At the MS-B86bl level, Sc4HfZrIn2 (I4/mmm) shows a heat of formation of -0.27 eV/atom. At the hybrid DFT (HSE06) level, Co$_2$SiGe$_2$ (No. 164) shows a heat of formation of 0.02 eV/atom. At the DFT (r2SCAN) level, Zn$_3$Be$_3$Te$_4$Se$_2$ (No. 1) shows a heat of formation of -0.59 eV/atom. At the OFR2 level, CoNiGa2 (P4/mmm) shows a heat of formation of -0.32 eV/atom. According to rMS-RPBEl, chalcopyrite ZnSiP2 (I-42d) has a heat of formation of -0.30 eV/atom. Measurements on it find a formation enthalpy of -123.9 kJ/mol, or -0.321 eV/atom. According to DFT-PBEsol, Mn$_5$As (No. 65) (remark: doubtful) has a heat of formation of -0.10 eV/atom. At the rVV10 level, Au$_2$P$_2$Se$_3$S (No. 1) shows a heat of formation of -0.04 eV/atom. At the DFT-PBEsol level, Ge2S2SeTe (P3m1) (remark: doubtful: it includes the strain energy of another functional's geometry) shows a heat of formation of -0.10 eV/atom. According to PET-MAD-S 1.6 (machine-learned potential), In$_3$BP$_2$As$_2$ (No. 38) has a heat of formation of -0.08 eV/atom. According to r2SCAN+D3(BJ), LuFClI (No. 160) has a heat of formation of -2.89 eV/atom. According to MACE-MPA-0 (machine-learned potential), Sr$_2$SiGeO$_6$ (No. 4) has a heat of formation of -2.79 eV/atom. According to DFT (LDA), LiZn2GaS4 (I-42m) has a heat of formation of -1.01 eV/atom. At the PBEsol+D3(BJ) level, AuBa$_2$N (No. 166) shows a heat of formation of -0.73 eV/atom. At the hybrid DFT (HSE06) level, AgTiMg$_4$ (No. 123) (remark: doubtful: it includes the strain energy of another functional's geometry) shows a heat of formation of 0.03 eV/atom. At the DFT-PBEsol level, InCuBr$_4$ (No. 82) shows a heat of formation of -0.76 eV/atom. At the DFT (r2SCAN) level, Nb$_3$TaCN (No. 44) shows a heat of formation of -0.71 eV/atom. According to hybrid DFT (HSE06), Pd$_2$ScYMg (No. 119) has a heat of formation of -0.75 eV/atom. According to PET-MAD-S 1.6 (machine-learned potential), Nb$_2$ZrCN$_2$ (No. 107) has a heat of formation of -1.28 eV/atom. According to r2SCAN+rVV10, CaLaPdCu (Amm2) has a heat of formation of -0.45 eV/atom. At the hybrid DFT (HSE06) level, NiAuO$_2$ (No. 166) shows a heat of formation of -0.68 eV/atom. According to rSCAN, InNaCs$_2$Br$_4$ (No. 10) (remark: doubtful: it includes the strain energy of another functional's geometry) has a heat of formation of -1.66 eV/atom. At the DFT (r2SCAN) level, Al$_2$Pd$_3$NiMg$_2$ (No. 107) shows a heat of formation of -0.72 eV/atom. At the BLYP level, LaYCu2Se4 (P-3m1) shows a heat of formation of -1.30 eV/atom. According to MACE-MPA-0 (machine-learned potential), Sc$_2$BaO$_2$ (No. 139) has a heat of formation of -2.32 eV/atom.